Calculated properties

When C on O's site in a stack of amorphous Al2O3 between Mo(110) electrodes (7.9 Å from the electrode's outer plane at interface 1, in the amorphous Al2O3, at a site bonded to 3 Al, 8.9×10¹³ per cm²) is calculated with r2SCAN meta-GGA (remark: one site in one model; includes another atom's leaving its site; includes a wider rearrangement of the stack; not checked against measurements), the defect formation energy at the Fermi energy of the electrode relative to graphite and O2 molecules is 7.81 eV.

When an isolated K⁰–Ni⁰ atom pair (lowest electronic state found, the interaction energy over the bare nuclei's repulsion) is calculated with scalar-relativistic r²SCAN (remark: not checked against measurements), the Coulomb screening function at an internuclear distance of 0.2 Å is 0.261, the Coulomb screening function at an internuclear distance of 0.25 Å is 0.202, the Coulomb screening function at an internuclear distance of 0.3 Å is 0.156, the Coulomb screening function at an internuclear distance of 0.35 Å is 0.122, the Coulomb screening function at an internuclear distance of 0.4 Å is 0.0976 and the Coulomb screening function at an internuclear distance of 0.45 Å is 0.0800.

When an N vacancy near the interface of SiO2 on the polar faces of GaN (1.3 Å into the GaN from interface 1, the Ga face, (0001), of GaN against SiO2, at a site bonded to 4 Ga, Fermi level at the VBM of GaN, against N2 molecules) is calculated with HSE06 hybrid DFT (remark: one site in one model; the defect moves or rebonds away from this site; not checked against measurements), the defect formation energy E_f for q = +1 is 0.20 eV.

When gaseous GaMe2(SiCl3) (name: dimethyl(trichlorosilyl)gallium) is calculated with ωB97M-V//ωB97X-D3(BJ), the contribution of gallium 4p atomic orbitals to the molecular orbital holding the excess electron in the relaxed anion is 52 %, the contribution of gallium 4s atomic orbitals to the molecular orbital holding the excess electron in the relaxed anion is 14 %, the contribution of carbon 2p atomic orbitals to the molecular orbital holding the excess electron in the relaxed anion is 6 %, the contribution of hydrogen 1s atomic orbitals to the molecular orbital holding the excess electron in the relaxed anion is 5 %, the contribution of chlorine 3p atomic orbitals to the molecular orbital holding the excess electron in the relaxed anion is 5 % and the contribution of silicon 3p atomic orbitals to the molecular orbital holding the excess electron in the relaxed anion is 4 %.

We ran rev-vdW-DF2 on Si on P's site in free-standing monolayer phosphorene (remark: not checked against measurements) and found that its formation energy when neutral (from diamond-structure Si and black P) is 0.79 eV and its formation energy when neutral (with P from the monolayer itself and the rest from the elements) is 0.90 eV.

When gaseous dmap (name: 1-dimethylamino-2-propoxyl radical) is calculated with PBE0-D3(BJ)//ωB97X-D3(BJ) (remark: this method's mean absolute error is over its lab check's limit), the adiabatic electron affinity (EA_a) is 1.62 eV.

When layered hexagonal GaN doped with 4.17 cat% Nd, held flat (stress-free, one quasi-random Ga46Nd2N48 cell) is calculated with r2SCAN meta-GGA (remark: not checked against measurements), the relative energy with respect to the wurtzite phase is 469.8 meV per formula unit.

We ran r2SCAN meta-GGA on interstitial O near the interface of amorphous Al2O3 on amorphous InGaZnO4 (3.9 Å into the amorphous InGaZnO4 from interface 1, bonded to 1 Ga + 2 O at charge +2, bonded to 1 Ga + 2 In at charge -2) (remark: one site in one model; a metastable level in HSE06; the glass itself may hold the carrier; the same calculation in HSE06 missed its lab check) and found that its (0/-1) charge transition level above the a-InGaZnO4 VBM is 0.73 eV and its (-1/-2) charge transition level above the a-InGaZnO4 VBM is 0.84 eV.

When the reaction CHNH2* → NH2* + CH* on Al-terminated γ-TiAl(110) is calculated with rev-vdW-DF2 (remark: not checked against measurements), the ΔEr (each adsorbed species calculated separately) is -1.34 eV.

We ran CCSD(T)//ωB97X-D3(BJ) on the gas-phase dissociative electron attachment e⁻ + CHCl=CHCl → CHClCCl + H⁻ (parent molecule: (Z)-1,2-dichloroethylene) (remark: not checked against measurements) and found that its thermochemical reaction threshold ΔE(0 K) is 3.94 eV.

We ran r²SCAN+rVV10 on the reaction Si-C + HCl → Si-Cl + H-C of one molecule with one Si-C bond in Si32C16O48H32 supercell representing OSG (SiCOH) with one CH2 bridge per three oxygen bridges (at one 1.85 Å bond picked as typical, with the attacked Si bonded to 2 O and 2 C, and the leaving C to 2 H and 2 Si at angles of 110°, 110° and 111° to the bond, at the transition state) (remark: the glass is a bond-switching model) and found that its Bader charge on the attacked Si atom is 2.97 e, its atoms-in-molecules (AIM) net charge of the leaving carbon is -1.07 e, its Bader charge of the chlorine from the molecule is -0.70 e and its q_Bader(transferred H) is 0.07 e.

When F_i at the (211) twin in C11b MoSi2 (one solute atom per 0.85 nm²) is calculated with GGA-PBEsol (remark: not checked against measurements), the Rice-Wang embrittlement energy per solute atom, signed negative for embrittlers and positive for cohesion enhancers, solute at its lowest-energy site on either fracture surface is -3.60 eV.

We ran CCSD(T)//ωB97X-D3(BJ) on the gas-phase dissociative ionization e⁻ + ZnH(OiPr) → Zn(OiPr)⁺ + H + 2 e⁻ (remark: not checked against measurements) and found that its thermochemical reaction threshold ΔE(0 K) is 11.47 eV.

We ran r2SCAN meta-GGA on a Ga atom (bonded to 5 O; to 4 O without the defect; 2.38 Å from the defect) at interstitial H (charge -1; as a hydroxyl; nearest metals Ga at 2.4 Å, In at 2.6 Å, In at 2.7 Å, In at 3.2 Å and In at 3.2 Å) in amorphous In-Ga-Zn oxide (In:Ga:Zn = 2:2:1) (remark: such values missed their lab check; a learned potential made the glass; metals trap two of the electrons, and in HSE06 such forms are almost never as stable as charge +1; includes a lasting rearrangement of the glass; the sign means little, as η is near 1) and found that its ⁷¹Ga quadrupole coupling constant (C_Q) is -11.3 MHz and its ηQ is 0.99.

When the reaction Ni(SMe2)* + 2 Cl* → Ni vacancy + NiCl2(SMe2)(g) at a top Ni atom (originally bonded to 5 Cl) on NiCl2(10-14) surface (1.44 nm² cell) is calculated with rev-vdW-DF2//r²SCAN+rVV10 (remark: not checked against measurements), the etch product desorption energy is 2.82 eV.

When an O vacancy in amorphous In-Ga oxide (In:Ga = 1:1) (180-atom sample no. 4) is calculated with r²SCAN + transition-state theory (remark: a learned potential made the glass; not checked against measurements; corrected for the glass's own relaxation), the log10 of the defect diffusion coefficient in cm²/s for charge state +2 at 100 °C is -21.8, the log10 of the defect diffusion coefficient in cm²/s for charge state +2 at 200 °C is -17.5, the log10 of the defect diffusion coefficient in cm²/s for charge state +2 at 300 °C is -14.6 and the log10 of the defect diffusion coefficient in cm²/s for charge state +2 at 400 °C is -12.7.